Computed values

We ran PBE+D3(BJ) on Se [P3_121] (biaxial ε∥ = -1.6%, (0001) plane) and found that its strain normal to the (0001) plane is 0.904 %.